DFT results

trigonal SnAu₂InBi (P3m1, No. 156) / PBEsol+D3(BJ) / density of states within about 0.4 eV of the Fermi energy 0.410 states/eV per atom